[r²SCAN with spin–orbit coupling] Ti₂ZrPb₃O₉ (Cm), free holes: (S²σ/τ)_max at T = 300 K = 7.2 ×10¹⁰ W/(m K² s), (S²σ/τ)_max at T = 600 K = 18 ×10¹⁰ W/(m K² s), (S²σ/τ)_max at T = 900 K = 29 ×10¹⁰ W/(m K² s)
[r²SCAN and HSE06] BaCrTeO6 (C2): elastic modulus c44 = 32.7 GPa, elastic modulus c55 = 36.6 GPa, elastic modulus c66 = 38.5 GPa, elastic modulus c15 = 17.8 GPa, elastic modulus c25 = -17.4 GPa, elastic modulus c35 = 1.9 GPa
[r²SCAN+rVV10] Cd₃Na₂Br₈ (C2/m): per-axis rms displacement of Na atoms from equilibrium at 298 K = 0.187 Å, per-axis rms displacement of Cd atoms from equilibrium at 298 K = 0.161 Å, per-axis rms displacement of Br atoms from equilibrium at 298 K = 0.164 Å
[r²SCAN+rVV10] C₄H₂O₃ (P2₁2₁2₁): lattice vibrational free energy at 50 K = 171 meV per atom, lattice vibrational free energy at 100 K = 169 meV per atom, lattice vibrational free energy at 200 K = 161 meV per atom, lattice vibrational free energy at 298 K = 148 meV per atom, lattice vibrational free energy at 600 K = 87 meV per atom, lattice vibrational free energy at 1000 K = -35 meV per atom
[HSE06 with spin–orbit coupling] TlScSe2 (R-3m), electrons: S (900 K, doping 1e+18 cm⁻³) = -427 uV/K, S (900 K, doping 1e+19 cm⁻³) = -520 uV/K, S (900 K, doping 1e+20 cm⁻³) = -328 uV/K, S (900 K, doping 1e+21 cm⁻³) = -148 uV/K
[r²SCAN+rVV10 and r²SCAN] TcO₃F (P2₁/c): band center of the strongest IR absorption = 886 cm-1, maximum IR mode intensity = 733 km/mol, summed IR intensity ΣI_IR = 2141 km/mol, max. polar LO freq. = 1028 cm-1
[r²SCAN with spin–orbit coupling] ordered Sr₀.₅Ca₁.₅Si (Pmc2₁), free holes (remark: The undoped crystal's own electrons and holes change the coefficient by 10 μV/K or more up to 10¹⁸ per cm³ at 600 K and up to 10¹⁹ at 900 K, and the second set's often at heavier doping and lower temperature too. Those values, of which some even have their sign reversed, hang on the gap, and on giving electrons and holes the same relaxation time. r2SCAN usually makes a gap too narrow. HSE06 gives these bands a gap of 0.81 eV): S (600 K, doping 1e+18 cm⁻³) = 584 uV/K, S (600 K, doping 1e+19 cm⁻³) = 432 uV/K, S (600 K, doping 1e+20 cm⁻³) = 244 uV/K, S (600 K, doping 1e+21 cm⁻³) = 95 uV/K
[r2SCAN meta-GGA] LiSrTa₂O₇H (Ama2): refractive index for light polarized along the a axis = 2.057, n (E ∥ b) = 2.059, refractive index for light polarized along the c axis = 1.912
[r²SCAN+U] NiZnF₆ (R3̄): Zn c-axis RMS displacement at 298 K = 0.083 Å, square root of the mean-square displacement (MSD) of Zn along an axis normal to c at 298 K = 0.088 Å, Ni c-axis RMS displacement at 298 K = 0.069 Å, square root of the mean-square displacement (MSD) of Ni along an axis normal to c at 298 K = 0.076 Å, F c-axis RMS displacement at 298 K = 0.106 Å, square root of the mean-square displacement (MSD) of F along an axis normal to c at 298 K = 0.104 Å
[r2SCAN meta-GGA] GeS (Imm2): refractive index for light polarized along the a axis = 2.950, n (E ∥ b) = 2.592, refractive index for light polarized along the c axis = 2.961 [experiment: GeS (Pnma): refractive index 3.267 (at 589 nm), refractive index 3.48 (at 589 nm)]
[r2SCAN meta-GGA] lakargiite (ZrCaO₃): Frohlich parameter (hole) = 3.7, dimensionless Fröhlich coupling strength for conduction electrons = 2.8
[r2SCAN meta-GGA] PaCrSr₂S₆ (P2₁/c): Sr-projected mean phonon frequency = 102 cm-1, Cr-projected mean phonon frequency = 214 cm-1, Pa-projected mean phonon frequency = 122 cm-1, S-projected mean phonon frequency = 220 cm-1
[HSE06 with spin–orbit coupling] ZrP₂Se₆ (R3), mobile electrons: S (300 K, doping 1e+18 cm⁻³) = -648 uV/K, S (300 K, doping 1e+19 cm⁻³) = -450 uV/K, S (300 K, doping 1e+20 cm⁻³) = -259 uV/K, S (300 K, doping 1e+21 cm⁻³) = -96 uV/K
[r²SCAN with spin–orbit coupling] beta-HgI₂O₆, free holes: S (600 K, doping 1e+18 cm⁻³) = 684 uV/K, S (600 K, doping 1e+19 cm⁻³) = 486 uV/K, S (600 K, doping 1e+20 cm⁻³) = 291 uV/K, S (600 K, doping 1e+21 cm⁻³) = 123 uV/K
[r2SCAN meta-GGA] InPdF₆ (P1̄), T = 300 K: 50% thermal conductivity accumulation frequency = 56 cm-1, 90% thermal conductivity accumulation frequency = 131 cm-1
[r2SCAN meta-GGA] Ga₃LaBaO₇ (Cmm2), T = 300 K: phononic part of the thermal conductivity = 1.7 W/(m K), monoisotopic lattice thermal conductivity = 1.7 W/(m K), lattice thermal conductivity κ_L for 100 nm grains = 1.5 W/(m K), thermal diffusivity due to phonons = 0.81 mm²/s, constant-volume heat capacity = 2.16 MJ/(m³ K), mode-heat-capacity-weighted average anharmonic linewidth as a percentage of frequency = 3.8
[r2SCAN meta-GGA] AgGaSnSe4 (I-4): powder SHG coefficient = 51.2 pm/V, max. d_SHG (all polarizations parallel) = 69.9 pm/V, Miller δ = 0.178 pm/V
[HSE06 with spin–orbit coupling] BN (P63/mmc), electrons: S (300 K, doping 1e+18 cm⁻³) = -554 uV/K, S (300 K, doping 1e+19 cm⁻³) = -357 uV/K, S (300 K, doping 1e+20 cm⁻³) = -171 uV/K, S (300 K, doping 1e+21 cm⁻³) = -49 uV/K
[r²SCAN with spin–orbit coupling] AlYbLiF₆ (P3̄1c), mobile electrons (remark: The undoped crystal's own electrons and holes change the coefficient by 10 μV/K or more up to 10²⁰ per cm³ at 300 K, up to 10²⁰ at 600 K and up to 10²⁰ at 900 K, and the second set's often at heavier doping and lower temperature too. Those values hang on the overlap, and on giving electrons and holes the same relaxation time. r2SCAN can close a real gap. HSE06 gives these bands a gap of 2.28 eV): (S²σ/τ)_max at T = 300 K = 2.4 ×10¹⁰ W/(m K² s), (S²σ/τ)_max at T = 600 K = 7.3 ×10¹⁰ W/(m K² s), (S²σ/τ)_max at T = 900 K = 14 ×10¹⁰ W/(m K² s)
[HSE06 with spin–orbit coupling] ordered Cd₀.₈Zn₀.₂Te (R3m), free holes: S (600 K, doping 1e+18 cm⁻³) = 539 uV/K, S (600 K, doping 1e+19 cm⁻³) = 344 uV/K, S (600 K, doping 1e+20 cm⁻³) = 168 uV/K, S (600 K, doping 1e+21 cm⁻³) = 57 uV/K
[HSE06 with spin–orbit coupling] Ga5P3Se3 (Pmm2), electrons: S (600 K, doping 1e+18 cm⁻³) = -451 uV/K, S (600 K, doping 1e+19 cm⁻³) = -267 uV/K, S (600 K, doping 1e+20 cm⁻³) = -153 uV/K, S (600 K, doping 1e+21 cm⁻³) = -81 uV/K
[r²SCAN+rVV10] CdHg₄TeSe₄ (I4̄m2): V/N = 30 Å3/atom
[r2SCAN meta-GGA] BiV3O9 (C2221) (remark: signs depend on the cell's orientation): second harmonic generation (SHG) coefficient d14 = -1.05 pm/V
[r2SCAN meta-GGA] HfMg₂O₄ (Fd3̄m), T = 600 K: phononic part of the thermal conductivity = 9.3 W/(m K), monoisotopic lattice thermal conductivity = 9.3 W/(m K), lattice thermal conductivity κ_L for 100 nm grains = 5.8 W/(m K), thermal diffusivity due to phonons = 2.8 mm²/s, constant-volume heat capacity = 3.36 MJ/(m³ K), mode-heat-capacity-weighted average anharmonic linewidth as a percentage of frequency = 3.7